| crystal | space group | functional | result |
|---|---|---|---|
| Ga₄NiRh₂Y | R-3m, #166 | r2SCAN | real part of the dielectric function at 633 nm -3.9; optical dielectric constant (imaginary part, 633 nm) 15 |
| lithium antimony hexafluoride | R-3, #148 | HSE06 | calculated band gap 7.76 eV |
| Cs3SrPu2O9 | Cm | r2SCAN | electron effective mass along the b axis 3.4 m0; effective mass of electrons along the crystallographic a axis 16 m0 |
| In4Se5S | C2/m | r2SCAN+rVV10 | average Bader charge of In 1.26 e; average Bader charge of Se -0.78 e; average Bader charge of S -1.11 e |